Q: What does optB86b-vdW give for a bilayer of α-In2Se3-type Al2Se3 (fourfold side up) on α-In2Se3-type Al2Se3 (fourfold side down) in AbBcA BcAaB stacking (sites lettered from the bottom, anions in capitals) (remark: not checked against measurements)?
A: The valence band maximum relative to the vacuum above is -4.812 eV and the conduction band minimum relative to the vacuum above is -3.227 eV.

Q: What does rev-vdW-DF2 with spin-orbit coupling give for parallel bilayer of ZnCl$_{2}$ in the CdI$_{2}$ structure on HfS$_{2}$, stacking AbC–AbC (stacking sequence read from the bottom up, capital letters denote anions, lattice-matched by strain) (remark: not checked against measurements)?
A: The valence band maximum relative to the vacuum above (at Γ) is -6.315 eV, the share of the valence band maximum on layer 1 from the bottom is 100 %, the share of the valence band maximum on layer 2 from the bottom is 0.00 %, the conduction band minimum relative to the vacuum above (at M) is -5.305 eV, the share of the conduction band minimum on layer 1 from the bottom is 100 % and the share of the conduction band minimum on layer 2 from the bottom is 0.00 %.

Task: estimate the rev-vdW-DF2 result for a bilayer of HfSSe (Se-Hf-S from the bottom) on ZrS2 in AbC AcB stacking (sites lettered from the bottom, anions in capitals, strained to a common lattice) (remark: not checked against measurements).
Answer: valence band maximum relative to the vacuum above -5.882 eV and conduction band minimum relative to the vacuum above -5.380 eV

Q: What does DFT-LDA give for a bilayer of GaSe-type GaInS2 (S-In-Ga-S from the bottom) on GaSe in AbbA BaaB stacking (stacking sequence read from the bottom up, capital letters denote anions, lattice-matched by strain) (remark: not checked against measurements)?
A: The valence band maximum relative to the vacuum above is -5.581 eV and the conduction band minimum relative to the vacuum above is -4.367 eV.

Q: What does HSE06 on r²SCAN+rVV10 geometries give for an SnS-type monolayer of SnTe (at +2% strain along the zigzag axis with the other axis held, relaxed from a polar start) (remark: not checked against measurements)?
A: The valence band maximum relative to the vacuum above (at 0.80 of the way from Γ to X) is -4.519 eV and the conduction band minimum relative to the vacuum above (at 0.80 of the way from Γ to X) is -3.338 eV.

Q: What does rev-vdW-DF2 give for a bilayer of GaSe-type Ga2SSe (S-Ga-Ga-Se from the bottom) on SnS2 in AbC AbbA stacking (stacking sequence read from the bottom up, capital letters denote anions, lattice-matched by strain) (remark: not checked against measurements)?
A: The valence band maximum relative to the vacuum above is -5.982 eV and the conduction band minimum relative to the vacuum above is -5.147 eV.

Task: estimate the DFT-LDA result for a bilayer of α-In2Se3-type Al2Te3 (fourfold side up) on α-In2Se3-type Al2Te3 (fourfold side down) in AbBcA BaCcB stacking (sites lettered from the bottom, anions in capitals) (remark: not checked against measurements).
Answer: valence band maximum relative to the vacuum above -4.296 eV and conduction band minimum relative to the vacuum above -3.660 eV

Q: What does HSE06 on r²SCAN+rVV10 geometries give for a bilayer of GaSe-type GaInS2 (S-Ga-In-S from the bottom) on GaSe-type GaInS2 (S-In-Ga-S from the bottom) in AbbA BaaB stacking (anion positions in capital letters, lowest atomic plane first) (remark: not checked against measurements)?
A: The valence band maximum relative to the vacuum above (at 0.14 of the way from Γ to K) is -6.864 eV, the share of the valence band maximum on layer 1 from the bottom is 50 %, the share of the valence band maximum on layer 2 from the bottom is 50 %, the conduction band minimum relative to the vacuum above (at Γ) is -4.344 eV, the share of the conduction band minimum on layer 1 from the bottom is 50 % and the share of the conduction band minimum on layer 2 from the bottom is 50 %.